Calculated properties

With ωB97M-V//r2SCAN+rVV10, we obtain for the reaction PH3(g) + H* → PH2* + H2(g) (exchange with a surface group; the two bonds swap partners) at a surface Ge atom next to Ge on H-covered Si(001)-2×1 (2.36 nm² cell) (remark: not checked against measurements) a precursor-state adsorption energy before reaction (negative = bound) of -0.28 eV, a reaction energy after desorption of the gaseous product, relative to the separated reactants of -0.25 eV, a reaction energy ΔE, separated reactants → adsorbed products (before desorption) of -0.29 eV and a desorption energy E<sub>des</sub> (gaseous product) of 0.05 eV.